When NaLiTe (#216) is calculated with HSE06 hybrid DFT (remark: doubtful: it includes the strain energy of another functional's geometry), the E_mix (ref. Li2Te and Na2Te, both Fm-3m) is 50.22 meV/atom.
When ordered Na0.75Li1.25Te (#215) is calculated with HSE06 hybrid DFT (remark: doubtful: it includes the strain energy of another functional's geometry), the E_mix (ref. Li2Te and Na2Te, both Fm-3m) is 43.28 meV/atom.